cubic Heusler Mn₃Ge by DFT-r2SCAN → net moment 2.58 μB/atom; vs experiment: Mn3Ge (D0_22, I4/mmm): saturation moment per atom 0.23 μB (298 K, composition Mn3.4Ge)